First-principles data

N at the Σ3(112)[11̄0] symmetric tilt GB in fcc Ir (boundary loaded with 1.38 solute atoms per nm²) was studied in r2SCAN meta-GGA (remark: this method missed its lab check), where its segregation energy at the most stable site, relative to the most stable site in bulk Ir (negative = bound) equals -0.65 eV.